Task: estimate the PBE result for MgZn3Cd2O6 (Cm).
Answer: average bond length from Zn to its 4 closest atoms 2.011 Å and average bond length from Cd to its 4 closest atoms 2.208 Å